DFT results

MACE-MPA-0 (machine-learned potential) predicts that Zn2CdMgO4 [P3m1] (P3m1 atomic arrangement with 10% mixed pairs) has an E − E(P3m1 order, 20% unlike pairs) of -0.070 meV per atom.